* ZnO, silver–vacancy defect pair (Ag$_\text{Zn}$–V$_\text{O}$), net charge 0, electron spin 1/2, roughly Cs local symmetry: PBEsol on HSE06 geometries (remark: this charge is never the stable one) combined contribution of all silver atoms to the net spin magnetisation 0.15 electrons, combined contribution of all oxygen atoms to the net spin magnetisation 0.46 electrons, combined contribution of all zinc atoms to the net spin magnetisation 0.38 electrons